Within HSE06+D3(BJ), a 2D slab of MgSn7O8 [Amm2, no. 38] (2-layer) is found to have a calculated smallest direct gap of 2.233 eV.
Within hybrid DFT (HSE06), a (010) slab of Sr2ScBiO6 [P21/c, no. 14] (11.6 Å slab) is found to have a calculated smallest direct gap of 2.779 eV.
A (11-20) slab of layered LiRhO2 (6.1 Å slab) was studied in DFT (r2SCAN) (remark: doubtful: the gap is so narrow that the bands may be crossed or inverted), where its calculated smallest direct gap equals 0.189 eV.
The (010) surface of MgPb3S3Se [Cm] (8.2 Å film) was studied in TASK, where its calculated smallest direct gap equals 2.748 eV.
Within WC, the (100) surface of Bi2Se3 [P21/m] (21.7 Å film) is found to have a calculated smallest direct gap of 1.094 eV. As measured, bulk Bi2Se3 (tetradymite, R-3m) has a band gap of 0.27 eV (298 K).
Rb2TiBr4I2 [C2/m, no. 12] was studied in DFT (r2SCAN), where its calculated smallest direct gap equals 1.469 eV.
Within HSE06@PBE, a 2D slab of MoSeTe [P63mc, no. 186] (2-layer) is found to have a calculated smallest direct gap of 1.187 eV.
A (11-20) slab of HfAuN [R-3m, no. 166] (10.5 Å slab) was studied in HISS, where its calculated smallest direct gap equals 0.794 eV.
A (100) slab of YSc4AlN6 [C2/m, no. 12] (14.2 Å slab) was studied in HISS (remark: doubtful: the cell's symmetry or starting geometry may have kept it from a lower structure), where its calculated smallest direct gap equals 1.596 eV.
Within hybrid DFT (HSE06), a (100) thin film of BiAlO3 (film thickness ~8 Å, plane indexed on the ordered lattice, Y replacing the outermost Bi atoms) is found to have a calculated smallest direct gap of 3.985 eV.
Within hybrid DFT (HSE06), the (010) surface of Tl2Cu2HfSe4 [C2/m] (5.8 Å film) is found to have a calculated smallest direct gap of 1.653 eV.
A (10-10) slab of ordered Cd0.5Hg0.5S [R-3m, no. 166] (7.1 Å slab) was studied in hybrid DFT (HSE06), where its calculated smallest direct gap equals 1.196 eV.